{"compound": "zinc blende ZnSe", "space_group": "F-43m", "system": "substitutional nitrogen impurity at the selenium site (NSe), charge -1, atom: Se with 4 Zn at 2.44 to 2.55 Å, 3.9 Å from the defect", "method": "HSE06 ΔSCF on r²SCAN geometries", "remark": "such values missed their lab check, which had only other elements", "Se 3d BE shift vs. pristine crystal [eV]": -0.42}